Crystal & Space group & System & Method & Remark & Result \\
\hline
W native oxide, modeled as a-WO$_3$ with 4.1 OH/nm² & - & reaction O-H* + MoCl5 → O-MoCl4* + HCl, 1.46 nm² supercell & rev-vdW-DF2//r2SCAN+rVV10 & r2SCAN+rVV10 missed its lab check on barriers; a lower path may exist; one patch of a glass that a learned potential made & activation barrier (from the adsorbed state) 1.10 eV; transition-state energy (relative to the separated reactants) -0.10 eV \\
substitution step from [Ti(OH)$_4$(H$_2$O)$_2$] + H$_3$PO$_4$ to [TiO(HPO$_4$)(H$_2$O)$_4$] + H$_2$O in water & - & ligand, in any protonation state: phosphate & PBE0-D3(BJ)/SMD//B3LYP-D4 with no outer waters & not checked against measurements, and ωB97M-V/SMD's mean absolute error on binding constants is 8.1 log units & log10 of the equilibrium constant at 25 °C 7.1 \\
(0001) surface of β-Si$_3$N$_4$ with 6.0 OH and 6.0 NH groups per square nanometre & - & reaction O-H* + Ru(EtCp)2 → O-Ru(EtCp)* + EtCpH (Ru(EtCp)2 = bis(ethylcyclopentadienyl)ruthenium) at a full inhibitor layer of bis(dimethylamino)dimethylsilane (bound by SiMe2(NMe2)2 + H* → SiC4H12N* + C2H7N; 2.0 per nm²), 1.50 nm² supercell & r2SCAN+rVV10 & not checked against measurements; from a constrained structure, not a true saddle; the slab has a lower form & transition-state energy (relative to the separated reactants) 3.52 eV; activation barrier (from the adsorbed state) 4.11 eV; shift of the transition-state energy by the inhibitor (inhibited less uninhibited surface, each at its best site) 2.66 eV \\
Mg$_4$Ir$_7$As$_6$ & No. 229 & geometry optimized at the r²SCAN level & LAK & - & ballistic conductance per area (across the (001) plane) 0.263 ×10¹⁵ S/m²; ballistic conductance per area (across the (110) plane) 0.286 ×10¹⁵ S/m²; ballistic conductance per area (across the (111) plane) 0.301 ×10¹⁵ S/m² \\
zincblende SiGe & - & Ca$_{i}$ migration, an ordered alloy, path: the lowest for long-range travel, charge +2 & r2SCAN meta-GGA & not checked against measurements & migration barrier at a hydrostatic volume change of -1.5% 1.584 eV; migration barrier at a hydrostatic volume change of +1.5% 1.511 eV; migration barrier at -2% biaxial strain in the (001) plane in the most favourable orientation 1.600 eV; migration barrier at +2% biaxial strain in the (001) plane in the most favourable orientation 1.474 eV; migration barrier at -1% strain under uniaxial stress along [110] in the most favourable orientation 1.505 eV; migration barrier at +1% strain under uniaxial stress along [110] in the most favourable orientation 1.476 eV \\
P42/nmc tetragonal Hf$_{0.75}$Zr$_{0.25}$O$_2$, Sc on 6.25% of cation sites, compensating O vacancies on 1.56% of O sites & - & σ = 0, single SQS configuration, Hf$_{23}$Zr$_7$Sc$_2$O$_{63}$ & DFT (PBEsol) & not checked against measurements & mean optical permittivity 5.25 \\
atomic N adsorbed on GaN(0001), with OH on three in four of the top Ga atoms and H2O on the rest & - & coverage 0.95 per nm², reacted: NOH2 (with H2O from the surface, on Ga) & HSE06-D3//r2SCAN+rVV10 & not checked against measurements; the slab has an unscreened polarization field; the surface is metastable, as it has a lower form; other products may be lower & reactive adsorption energy from the gas (negative if exothermic) -2.27 eV \\
SiClOCH(CH$_2$N(CH$_3$)$_2$)(CH$_3$)_ad → dmap_ad + SiCl_ad at the (100) surface of Ni$_2$Si (δ phase, Ni-terminated, b < a < c) & - & dmap: 1-dimethylamino-2-propoxide & harmonic transition-state theory on RPBE//rev-vdW-DF2 & the barrier may be far too high, as the path may not begin at the reactant's lowest pose & log10 of the forward rate constant in s⁻¹ (200 °C) -1.8; log10 of the forward rate constant in s⁻¹ (300 °C) 0.7; log10 of the forward rate constant in s⁻¹ (400 °C) 2.4; log10 of the backward rate constant in s⁻¹ (300 °C, per site at unit coverages) 3.3 \\
free-standing β-Ga$_2$O$_3$ (100) slab (C2/m phase) with 6 cation layers & - & indexed on a 12.2 × 3.0 × 5.8 Å cell, 2×1 cell, with 1 × (O replaced by 2 F) on each face per 35 Å² cell & one-shot HSE06 on r2SCAN+rVV10 orbitals and geometries & not checked against measurements & surface energy (mean of both faces, relative to the crystal and free HF and H2O at 0 K) 0.35 J/m²; energy relative to the bulk β (C2/m) phase and free HF and H2O at 0 K 64.7 meV per cation; energy change from the bare film (per O replaced by 2 F, taking up HF and giving off H2O, negative if favorable) -0.411 eV; change in ionisation energy from the bare film (from the bulk band edge, mean of both faces) 2.23 eV \\
Al(N(CH3)2)Cl2 adsorbed on Al-terminated θ-CuAl2(001) & - & - & r2SCAN+rVV10//rev-vdW-DF2 & the same calculation in rev-vdW-DF2 missed its lab check on binding energies & harmonic free energy of adsorption at 10 Pa (200 °C) -1.04 eV; harmonic free energy of adsorption at 10 Pa (300 °C) -0.75 eV; harmonic free energy of adsorption at 10 Pa (400 °C) -0.47 eV \\
the reaction AlHCl2* → AlCl2* + H* on Cu(111) & - & - & RPBE//rev-vdW-DF2 & - & activation barrier from the adsorbed reactant 0.01 eV; energy of the transition state relative to the gas-phase reactant -0.61 eV \\
MoO$_2$Br$_2$(ads) → MoO$_2$Br(ads) + Br(ads) on Mo(110) at a Si precoverage of 10.7 nm⁻² & - & surface cell area 1.12 nm² & rev-vdW-DF2 & this method missed its lab check on clean surfaces' barriers; an adsorbed state may be short-lived; no saddle, as the path falls straight to the products; the top lies below the separated reactants or products & energy of the proposed path's top above the adsorbed reactant -0.03 eV \\
tetragonal P42/nmc Hf$_{0.5}$Zr$_{0.5}$O$_2$ with Sn substituting 37.5% of the cations & - & σ = 0, single SQS configuration, Sn$_{12}$Hf$_{10}$Zr$_{10}$O$_{64}$ & DFT (PBEsol) & not checked against measurements; the cell is held, and may deform if free & mean optical permittivity 5.16 \\
gaseous OtBu & - & name: tert-butoxyl radical & ωB97M-V without VV10//ωB97X-D3(BJ) & - & dipole moment 2.11 D \\
uncovered, distorted (100) face of TaN in its cubic phase & - & C atom (in C4F2; bonded to F and 2 C) of reacted hexafluorobutadiene (split into C4F2 (on N and Ta) and 4 × F (on Ta)), surface coverage 0.65 nm⁻² & PBEsol ΔSCF on r2SCAN+rVV10 geometries & its lab check passed, but had no case like this; the thin slab distorts; the surface is metastable, as it has a lower form; the slab is probably too thin, so it may be 0.4 eV off; other products may be lower & core-level C 1s binding energy (from the Fermi level, calibrated to one measured line) 286.15 eV \\
boron-doped wurtzite AlN (8.33% of cation sites) & - & (0001)-oriented film at -1% biaxial strain, single Al$_{44}$B$_4$N$_{48}$ special quasirandom structure & r2SCAN+rVV10 & not checked against measurements & static permittivity perpendicular to c (at fixed strain) 7.95; static permittivity along c (at fixed strain) 9.49 \\
transition state in the aqueous cleavage of the Si-O bond of Si(CH3)3-OSi(OH)3 (a cluster model of a silylated oxide or low-k film) by HF with H3PO4 & - & 3 further explicit waters, etchant at 1 mol/L, its parts already together, direct path with no adduct; at this point: Si-F forms, Si-O breaks and 2 H transfers & B3LYP-D4/C-PCM & - & Si-O distance (bond to the leaving group) 2.040 Å; magnitude of the imaginary frequency 379 cm-1; Si-F distance (forming bond) 1.853 Å; angle between the forming bond and the bond to the leaving group 174 degrees \\
Hf$_{0.5}$Zr$_{0.5}$O$_2$:Ga (Pca2₁, 6.25% cation-site substitution, 1.56% of O sites vacant for charge balance) & - & on a (001) polar-phase template at -1% epitaxial strain, in its own energetically favored orientation, one Hf$_{15}$Zr$_{15}$Ga$_2$O$_{63}$ quasirandom configuration & r2SCAN meta-GGA & not checked against measurements & calculated band gap (counting any defect levels) 4.09 eV \\
gaseous InMe(iBu)⁻ & - & anion of: isobutyl(methyl)indium & ωB97M-V//ωB97X-D3(BJ) & - & ground-state spin multiplicity 1 \\
alpha-quartz silicon(IV) oxide & - & pair made of boron at the silicon position and boron at the silicon position, C1 geometry, q = -1 & RPBE at r2SCAN's lattice & - & mean distance from B to 3 O neighbours (for the defect's B with the shorter distance to its nearest O) 1.463 Å; mean distance from B to 3 O neighbours (for the defect's B with the longer distance to its nearest O) 1.465 Å \\
an extra Nb atom in amorphous Ta36Si14N50 & - & relaxed from the largest voids, mean over sites & RPBE on r2SCAN geometries & the same calculation in r2SCAN missed its lab check; a learned potential made the glass; the glass settled further at some sites; some hops end in hardly any well; single hops understate the barrier to diffusion & barrier of the easiest single hop 1.46 eV; solution energy at the easiest hop's saddle (against bulk Nb) 1.44 eV \\
OH-terminated amorphous HfO$_2$ (6.7 OH nm⁻²) & - & reaction O-[C6H11]* + Ru(EtCp)2 → O-Ru(EtCp)* + [C6H11]EtCp (Ru(EtCp)2 = bis(ethylcyclopentadienyl)ruthenium) at a full inhibitor layer of 3-hexyne (bound by hexyne + H* → C6H11*; 2.5 per nm²), less one molecule per cell,, A = 1.19 nm², P = 10 Pa & transition-state theory on optB88-vdW//r2SCAN+rVV10 & not checked against measurements; crowded by its periodic images; one patch of a glass that a learned potential made; with estimated vibrations & log10 of the net rate per site in s⁻¹, ignoring competing reactions (150 °C) -26.9; log10 of the net rate per site in s⁻¹, ignoring competing reactions (250 °C) -21.8; log10 of the net rate per site in s⁻¹, ignoring competing reactions (350 °C) -18.6 \\
bare Co(0001) & - & Cl atom (bonded to 3 Co of the surface; one of 2 alike) of the adsorbed product of the step MoCl4* → MoCl3* + Cl* (earlier: MoCl5 dissociates at its bond to Cl), coverage 1.19 per nm² & RPBE ΔSCF on r2SCAN+rVV10 geometries & its lab check passed, but had no case like this; the product may have lower forms & core-level Cl 2p3/2 binding energy (from the Fermi level, calibrated to one measured line) 198.60 eV \\
clean Si-Co-Si trilayer-terminated CoSi$_2$(111) & - & surface Co atom (bonded to 7 Si, and to Mo of the adsorbate; 0.6 Å below the adsorbate-free surface's top heavy atom) beside reacted Mo(CO)6 (split into C5MoO5 (on Co and Si) and CO (on Co)), surface coverage 0.91 nm⁻² & r2SCAN on r2SCAN+rVV10 geometries & other products may be lower & Bader charge of Co (ground state) -1.24 e; Bader charge of Co (with the core hole, counting its charge) -0.91 e \\
amorphous gallium zinc oxide (Ga:Zn = 5:1 in atomic ratio) with interstitial oxygen & - & peroxide dumbbell when relaxed at charge 0, O–Ga 2.00 Å and O–Zn 2.32 Å at one end, O–Ga 1.89/1.93 Å at the other & HISS & a learned potential made the glass; not checked against measurements, and a related check on crystals missed; one site in one model & transition level below conduction band (0/-2) 2.20 eV; transition level above valence band (0/-2) 2.06 eV \\
CH$_4$(a) → CH$_3$(a) + H(a) on the Al-terminated (100) face of RuAl & - & - & rev-vdW-DF2 & - & C-H distance in the transition state (breaking bond) 1.52 Å; magnitude of the transition state's imaginary frequency (rigid slab) 1371 cm-1; net Bader charge on the adsorbate in the transition state -0.60 e; zero-point correction to the forward barrier -0.15 eV \\
4H-SiC & P63mc & P on C's site next to a vacancy of C, 4H polytype, charge +1, on the C site with 4 Si at 1.89 Å and the C site with 4 Si at 1.88 to 1.90 Å, atom: P with 4 Si at 2.15 to 2.25 Å, part of the defect & PBEsol ΔSCF on r2SCAN geometries & such values missed their lab check, which had only other elements & core-level P 2p binding-energy shift (relative to P on Si's site at charge +1) -2.77 eV \\
the gas-phase dissociative ionization e⁻ + CH2=CMeCOOMe → CH3C(CH2)CO2 + CH3⁺ + 2 e⁻ & - & parent molecule: methyl methacrylate & ωB97M-V//ωB97X-D3(BJ) & - & thermochemical threshold energy at 0 K 13.50 eV \\
CuI + Al(CH$_3$)$_3$ → Cu(CH$_3$) + Al(CH$_3$)$_2$I (gas-phase ligand exchange) & - & - & CCSD(T)//ωB97X-D3(BJ) & not checked against measurements & reaction enthalpy at 298 K 19.6 kJ/mol \\
gas-phase reaction Cd(OEt)2 → CdH(OEt) + MeCHO & - & - & PBE0-D3(BJ) & - & magnitude of the transition state's imaginary frequency 692 cm-1; C-H distance in the transition state (breaking bond) 1.497 Å; Cd-O distance in the transition state (breaking bond) 2.254 Å; Cd-H distance in the transition state (forming bond) 1.824 Å \\
CH$_3$C(O)$_2$CHC(CH$_2$)O + O → CH$_3$C(O)$_2$CC(CH$_2$)O + OH reaction with all species adsorbed on Rh(211) & - & - & rev-vdW-DF2 & this method missed its lab check & activation barrier from the separately adsorbed reactants 1.64 eV \\
amorphous GaZnO_x (Ga/Zn = 1/1) & - & Ga atom (neighbours O at 1.82, 1.83, 1.84 and 2.10 Å; nearest metal Ga at 2.83 Å; 2.32 Å from the defect) at an O vacancy (charge +1; the missing O was bonded to 3 Ga; nearest metals Ga at 1.9 Å, Ga at 2.3 Å, Zn at 2.8 Å, Ga at 3.0 Å and Zn at 3.4 Å) & r2SCAN meta-GGA & a learned potential made the glass; this form is never the stable one in HSE06 & net s spin on the atom (in its PAW sphere) 0.003 electrons; net p spin on the atom (in its PAW sphere) 0.004 electrons; net d spin on the atom (in its PAW sphere) 0.002 electrons \\